When tetragonal LiAlSe2 (#115) is calculated with r2SCAN+rVV10, the bulk modulus K is 46 GPa.
We ran r²SCAN on hexagonal KReN2 (#194) and found that its bulk modulus K is 187 GPa.
When La3YSn4O14 (R-3m) is calculated with r²SCAN, the bulk modulus K is 176 GPa.
We ran r²SCAN on hexagonal CsSnBi (#186) and found that its bulk modulus K is 21 GPa.
We ran r²SCAN on cubic Gd2W3O12 (#198) and found that its bulk modulus K is 31 GPa.
When rhombohedral Ba3SnS4 (#160) is calculated with r2SCAN+rVV10, the bulk modulus K is 37 GPa.
When SnSbSe3 (P21/m) is calculated with r2SCAN+rVV10, the bulk modulus K is 37 GPa.
When cubic IrPS (#198) is calculated with r²SCAN, the bulk modulus K is 205 GPa.
Measurements on ZrO2 (phase not stated) find a bulk modulus of 212 GPa. When orthorhombic ZrO2 (#29) is calculated with r²SCAN, the bulk modulus K is 206 GPa.
When orthorhombic Nb2MoO8 (#35) is calculated with r2SCAN+rVV10, the bulk modulus K is 170 GPa.
We ran r²SCAN on BaSrZn2O4 (Amm2) and found that its bulk modulus K is 105 GPa.
When monoclinic Ag2Au2SiSe4 (#5) is calculated with r2SCAN+rVV10, the bulk modulus K is 38 GPa.
We ran r2SCAN+rVV10 on hexagonal LiBa2InTe3 (#186) and found that its bulk modulus K is 29 GPa.
When YPb3 (Pm-3m) is calculated with r²SCAN, the bulk modulus K is 55 GPa.
When monoclinic Si3B11 (#8) is calculated with r²SCAN, the bulk modulus K is 175 GPa.
When MgTi(PO4)2 (C2/m) is calculated with r²SCAN, the bulk modulus K is 89 GPa.